Q: What does DD-RSH-CAM give for interstitial H in C in Fd-3m?
A: The nearest-neighbour H–C distance, charge state +1 is 1.15 Å, the nearest-neighbour H–C distance, charge state 0 is 1.12 Å and the nearest-neighbour H–C distance, charge state -1 is 1.15 Å.